Calculated properties

We ran PBEsol+SOC on cubic perovskite BaNbO3 (external pressure of 5 GPa) and found that its density of states within about 0.2 eV of the Fermi level is 0.238 states/eV per atom.

When HfNb2C2 (space group Immm) is calculated with HSE, the density of states within about 0.2 eV of the Fermi level is 0.230 states/eV per atom.

When La3Ga2 (space group I4/mmm, tetragonal) is calculated with r²SCAN, the density of states within about 0.2 eV of the Fermi level is 1.080 states/eV per atom.

We ran HSE on PdNiSn (space group P42/mmc) and found that its density of states within about 0.2 eV of the Fermi level is 0.339 states/eV per atom.

We ran optB86b-vdW+SOC on Ni2AuZn3 (space group P4/mmm, tetragonal) (in the Ni2AuCu3 lattice) (remark: doubtful) and found that its density of states within about 0.2 eV of the Fermi level is 0.416 states/eV per atom.

When NbSi3CGe3 (space group Amm2) is calculated with mBEEF, the density of states within about 0.2 eV of the Fermi level is 0.351 states/eV per atom.

When Zr4GaSiC2 (space group P-6m2, hexagonal) is calculated with HSE, the density of states within about 0.2 eV of the Fermi level is 0.285 states/eV per atom, the shear modulus (Hill average) is 103.6 GPa, the Young's modulus (Hill average) is 252.5 GPa, the elastic constant C11 is 286.9 GPa, the elastic constant C12 is 79.58 GPa and the elastic constant C13 is 86.55 GPa.

We ran GGA-PBEsol on Hf2TiSb (space group P4/mmm, tetragonal) and found that its density of states within about 0.2 eV of the Fermi level is 1.320 states/eV per atom, its mean Fermi velocity is 2.162 10⁵ m/s, its spin polarisation near the Fermi level is -4.38 %, its shear modulus (Hill average) is 56.97 GPa, its Young's modulus (Hill average) is 147.8 GPa and its elastic constant C11 is 164.7 GPa.

When Rh3Al5 (space group P-6m2) is calculated with r²SCAN (remark: doubtful), the density of states within about 0.2 eV of the Fermi level is 0.495 states/eV per atom.

We ran r2SCAN+D3(BJ)-ATM on InAl4P2Sb3 (space group R3m, rhombohedral) (in the InAl4P2As3 lattice) and found that its density of states within about 0.2 eV of the Fermi level is 0.070 states/eV per atom.

When Zr2Nb2Pd (space group I4/mmm, tetragonal) is calculated with GGA-PBEsol, the density of states within about 0.2 eV of the Fermi level is 0.909 states/eV per atom, the shear modulus (Hill average) is 46.38 GPa, the Young's modulus (Hill average) is 126.2 GPa, the elastic constant C11 is 221.1 GPa, the elastic constant C12 is 122.6 GPa and the elastic constant C13 is 113.2 GPa.

When Ta2Cu (space group I4/mmm, tetragonal) (in the Ta2Pt lattice) is calculated with GGA-PBEsol, the density of states within about 0.2 eV of the Fermi level is 0.780 states/eV per atom and the mean Fermi velocity is 4.593 10⁵ m/s.

We ran r²SCAN on CsNaO2Cl (space group Cm, monoclinic) and found that its density of states within about 0.2 eV of the Fermi level is 1.580 states/eV per atom.

We ran r2SCAN+SOC on NbCuNi6 (space group Cmmm, orthorhombic) (external pressure of 8 GPa) and found that its density of states within about 0.2 eV of the Fermi level is 0.981 states/eV per atom.

We ran HSE on LaCdSi2 (space group P-3m1, trigonal) and found that its density of states within about 0.2 eV of the Fermi level is 0.203 states/eV per atom, its shear modulus (Hill average) is 32.74 GPa, its Young's modulus (Hill average) is 84.97 GPa, its elastic constant C11 is 127.8 GPa, its elastic constant C12 is 46.79 GPa and its elastic constant C13 is 44.24 GPa.

We ran rVV10 on Ni4TeS3 (space group Pm, monoclinic) and found that its density of states within about 0.2 eV of the Fermi level is 0.795 states/eV per atom, its shear modulus (Hill average) is 19.44 GPa, its Young's modulus (Hill average) is 51.01 GPa and its Poisson's ratio (Hill average) is 0.312.